Computed values

We ran r2SCAN on a (110)-oriented Pt3V2S8 surface (Pbam) (top layer Pt, then S, S and V) and found that its E_surf is 0.27 J m⁻².

When a (100)-oriented Au2TiAl surface (Fm-3m) (top layer a half-occupied layer of Au, then TiAl) is calculated with r2SCAN, the E_surf is 1.71 J m⁻².